Calculated properties

RbAgO in I4/mmm, No. 139 by HSE -> theoretical energy band gap 2.85 eV